crystal  space group  system  functional  remark  result
ordered MoS1.75Se0.25  Pm, No. 6  (001) biaxial strain, ε = -1.5%  GFN1-xTB (tight binding)  doubtful: it relaxed to a cell whose proportions differ from the given one's by over 8%  E_strain 4.820 meV per atom; mean in-plane stress σ∥ (positive = tensile) -2.898 GPa
AlIn5As6  Cm  -1% uniaxial strain along [010]  PET-OMAD-S (machine-learned potential)  -  E_strain 0.643 meV per atom; longitudinal stress in uniaxial tension (+) or compression (−) -0.734 GPa
Ba2ZrSnO6  P4/mmm  -1.2% biaxial strain in the (001) plane  PBEsol  -  E_strain 4.842 meV per atom; mean in-plane stress σ∥ (positive = tensile) -4.320 GPa
Cd2ZnS2Se  Imm2  -0.8% biaxial strain in the (010) plane  PBE  -  E_strain 1.119 meV per atom; mean in-plane stress σ∥ (positive = tensile) -0.736 GPa
Ru3Si2Y  P6/mmm, No. 191  (11-20) biaxial strain, ε = -1%  MACE-MPA-0 (machine-learned potential)  -  E_strain 2.717 meV per atom; mean in-plane stress σ∥ (positive = tensile) -2.698 GPa
AuCuIn8  C222, No. 21  (001) biaxial strain, ε = -1.5%  PET-OMat-S (machine-learned potential)  -  E_strain 1.947 meV per atom; mean in-plane stress σ∥ (positive = tensile) -0.819 GPa
ordered Zr0.5Ti0.5O2  I-4m2, No. 119  +3% [001] uniaxial strain  CHGNet 0.3.0 (machine-learned potential)  -  E_strain 2.937 meV per atom; longitudinal stress in uniaxial tension (+) or compression (−) 2.640 GPa
CaO6PbSrTi  I-4, No. 82  -2.25% biaxial strain in (001), no Poisson relaxation  HSE06  doubtful: it includes the strain energy of another functional's geometry  E_strain 14.88 meV per atom
As2In6P3Sb  P-4m2, No. 115  -3.6% strain along [110], no Poisson relaxation  GFN1-xTB (tight binding)  -  E_strain 8.829 meV per atom; longitudinal stress in uniaxial tension (+) or compression (−) -2.824 GPa
GeMg2N4Si  P21, No. 4  (010) biaxial strain, ε = +1%  PET-OMAD-S (machine-learned potential)  -  E_strain 2.521 meV per atom; mean in-plane stress σ∥ (positive = tensile) 3.463 GPa
CuO6Pb2Te  I4/m, No. 87  (001) biaxial strain, ε = +2%  SevenNet-l3i5 (machine-learned potential)  -  E_strain 5.246 meV per atom; mean in-plane stress σ∥ (positive = tensile) 2.894 GPa
PtPdAu6  P4/mmm  +2.4% biaxial strain in the (001) plane, other dimensions held  MACE-MPA-0 (machine-learned potential)  -  E_strain 17.64 meV per atom; mean in-plane stress σ∥ (positive = tensile) 6.313 GPa
O9Pb3Ti2Zr  P4mm, No. 99  (001) biaxial strain, ε = +3%  SevenNet-l3i5 (machine-learned potential)  -  E_strain 5.673 meV per atom; mean in-plane stress σ∥ (positive = tensile) 2.362 GPa
ordered AlP0.4As0.6  I-4m2, No. 119  +1% [100] uniaxial strain  GFN1-xTB (tight binding)  -  E_strain 0.584 meV per atom; longitudinal stress in uniaxial tension (+) or compression (−) 0.861 GPa
Al2As3In  C222, No. 21  +0.8% [010] uniaxial strain  PBEsol  -  E_strain 0.289 meV per atom; longitudinal stress in uniaxial tension (+) or compression (−) 0.510 GPa
CoF4Pd  Cmmm, No. 65  +1.5% biaxial strain in (001), no Poisson relaxation  CHGNet 0.3.0 (machine-learned potential)  -  E_strain 2.444 meV per atom; mean in-plane stress σ∥ (positive = tensile) 2.085 GPa
Ta3AlC2  P63/mmc  -1.5% biaxial strain in the (10-10) plane  SevenNet-0 (machine-learned potential)  -  E_strain 5.437 meV per atom; mean in-plane stress σ∥ (positive = tensile) -4.372 GPa
GaIn2PSb2  Imm2, No. 44  +5.4% shear, axes [100] and [001]  PBE  -  E_strain 8.874 meV per atom; shear stress component 1.718 GPa
AsCd2MgP  P3m1, No. 156  +3.6% [11-20] uniaxial strain  PBE  -  E_strain 3.047 meV per atom; longitudinal stress in uniaxial tension (+) or compression (−) 1.244 GPa
Ag9AuIn2  Cmmm, No. 65  +1.6% strain along [100], no Poisson relaxation  r2SCAN  doubtful  E_strain 2.236 meV per atom
ZnMn2Se4  Fd-3m  -0.5% biaxial strain in the (001) plane  CHGNet 0.3.0 (machine-learned potential)  -  E_strain 0.052 meV per atom; mean in-plane stress σ∥ (positive = tensile) -0.110 GPa
Co2Fe5MnNi2  P4/mmm, No. 123  -3% strain along [100], no Poisson relaxation  CHGNet 0.3.0 (machine-learned potential)  -  E_strain 4.004 meV per atom; longitudinal stress in uniaxial tension (+) or compression (−) -3.583 GPa
AlBiFe2O6  R3, No. 146  (0001) biaxial strain, ε = -1.6%  PET-OMat-S (machine-learned potential)  -  E_strain 6.073 meV per atom; mean in-plane stress σ∥ (positive = tensile) -5.358 GPa
As2In2ScTa  F222, No. 22  (001) biaxial strain, ε = +2.25%  SevenNet-l3i5 (machine-learned potential)  -  E_strain 8.867 meV per atom; mean in-plane stress σ∥ (positive = tensile) 3.100 GPa